Computed values

crystal	space group	functional	shear modulus (Hill average) [GPa]	Young's modulus (Hill average) [GPa]	Poisson's ratio (Hill average)
MgGaAlSe₂Te₂	No. 1	PET-OMat-S (machine-learned potential)	16.62	41.79	0.257